First-principles data

MACE-MPA-0 (machine-learned potential) predicts that MgO8Sb2SrZn (space group No. 143) has a G_Hill of 16.12 GPa, a Hill Young's modulus EH of 44.63 GPa, a highest Gamma-point phonon wavenumber of the calculated cell of 897.8 cm-1, a Poisson's ratio (Voigt–Reuss–Hill average) of 0.385, a polycrystalline longitudinal elastic wave velocity vl of 4.686 km s⁻¹ and a speed of sound (shear waves, polycrystal) of 2.029 km s⁻¹.
PET-OMAD-S (machine-learned potential) predicts that MoRh4Zr5 (space group No. 123) has a G_Hill of 41.18 GPa, a Hill Young's modulus EH of 113.8 GPa, an elastic constant C11 of 205.2 GPa, an elastic constant C12 of 155.3 GPa, an elastic constant C13 of 122.7 GPa and an elastic constant C33 of 232.2 GPa.